Simulation summary

Compound & Case & Method & Remark & ¹¹⁵In NQCC (C_Q) [MHz] & EFG tensor asymmetry \\
\hline
amorphous InGaZnO4 of low density (5.53 g/cm³) & In atom (bonded to 6 O; 3.62 Å from the defect) at an O vacancy holding two H (charge +2; as one H on metal and a hydroxyl; the missing O was bonded to 2 In and 2 Zn; nearest metals In at 1.9 Å, In at 2.1 Å, Zn at 2.4 Å, Zn at 3.1 Å and Ga at 3.6 Å) & r²SCAN & such values missed their lab check, which had only other elements; a learned potential made the glass & 122 & 0.74 \\